Ag2Ir2O5 [P2_1/c]; DFT-r2SCAN; density 10.70 g/cm^3; formation energy with respect to competing phases 69 meV/atom; cohesive energy 4.41 eV atom⁻¹; electronic DOS g(E_F) 0.45 per eV per atom